DFT results

[r²SCAN] InGaZnO4 quenched into the amorphous state at 3 K ps⁻¹, In atom (bonded to 6 O at 2.09 to 2.52 Å), non-defective cell, melt-quench realization 4 (remark: such values missed their lab check, which had only other elements; a learned potential made the glass): ¹¹⁵In nuclear quadrupole coupling constant (C_Q) = -255 MHz, asymmetry parameter of the nuclear quadrupole interaction = 0.53